Calculated properties

RPBE predicts that Mg diffusion along the Σ5 (210)[001] symmetric tilt grain boundary in bcc Mo (remark: the same calculation in r2SCAN missed its lab check) has an E<sub>m</sub> of the Mg interstitial/interstitialcy along [001] of 0.83 eV.
RPBE gives Mg diffusion along the Σ17 (410)[001] symmetric tilt grain boundary in fcc Cu (remark: the same calculation in r2SCAN missed its lab check; may depend on the cell's width) an E<sub>m</sub> of the Mg interstitial/interstitialcy along [001] of 0.95 eV and an E<sub>m</sub> of the Mg interstitial/interstitialcy along [1-40] of 1.79 eV.